{"formula": "Al₃BN₄", "sg": "P-43m", "case": "+1.2% biaxial strain in the (001) plane", "xc": "DFT (PBEsol)", "conduction-band effective mass [mₑ]": 0.48}